{"compound": "RbBe4As3", "space_group": "P4/mmm, No. 123", "method": "PBEsol", "remark": "doubtful", "mean electronic dielectric constant ε_∞": 9.218, "n_∞ (orientational average)": 3.036}
{"compound": "BAl3P2As2", "space_group": "Cmm2, No. 35", "method": "PBEsol", "remark": "doubtful", "mean electronic dielectric constant ε_∞": 10.34, "n_∞ (orientational average)": 3.215}
{"compound": "SrCaSiO4 (calcium strontium orthosilicate)", "space_group": "Cmcm, No. 63", "method": "EV93", "mean electronic dielectric constant ε_∞": 3.662, "n_∞ (orientational average)": 1.914}
{"compound": "SnZnSeTe", "space_group": "P63mc, No. 186", "method": "AK13", "mean electronic dielectric constant ε_∞": 7.572, "n_∞ (orientational average)": 2.752}